r²SCAN gives Y at the Σ17 (530)[001] symmetric tilt grain boundary in bcc Mo (one solute atom per 0.87 nm²) (remark: not checked against measurements) a surface binding energy of the solute relative to a substitutional site in bulk Mo, negative for binding, for the site inherited from the cleaved boundary of -2.62 eV.